crystal; case; theory; shortest bond length from Cu to the ligand's ring N [Å]; longest bond length from Cu to the ligand's ring N [Å]; Cu–Ow bond distance [Å]
aqueous [Cu(C6H5N3)2(H2O)]⁺; "T-shaped, singlet, ligand bound by 2 ring N, protonated at ring N ×2; ligand, in any protonation state: benzotriazole"; B3LYP-D4/C-PCM with no outer waters; 1.915; 1.924; 2.359